## SnMgTe₂ (R3̄m, #166), at p = 1.5 GPa
rSCAN results
density of states within about 0.2 eV of the Fermi level: 0.020 states/eV per atom